1. amorphous InGaZnO4 with 1.7 HBr nm⁻² adsorbed on the clean surface, removal of one surface atom as H2O(g), simulation cell with a 1.16 nm² cross-section parallel to the surface: r2SCAN+rVV10 (remark: not checked against measurements; a rebuilt layer, which a real surface needn't reach; an upper bound; one patch of a glass that a learned potential made) energy cost of removal at the easiest site found, with any ligands abstracted from the surface 2.38 eV